First-principles data

Calculations on the (111) surface of LuPd3 (Pm-3m) (9.3 Å film) with DFT (PBE) yield a DOS within ~0.2 eV of EF of 0.539 states/eV per atom. With DFT (PBE), we obtain for a (110)-oriented surface of AgO4I (I-42m) (t_film = 7.4 Å) an average nearest-neighbor distance ⟨dNN⟩ of 1.892 Å, a film thickness (nucleus to nucleus) of 6.200 Å and a shortest interatomic distance of 1.802 Å. With LAK, we obtain for a (110)-oriented surface of sodium carbide (NaC) (I41/acd) (t_film = 7.1 Å) an IP of 5.23 eV. Calculations on the (010) surface of Zn5SSe3Te (Imm2) (4.0 Å film) with DFT (PBEsol) yield an IP of 5.31 eV.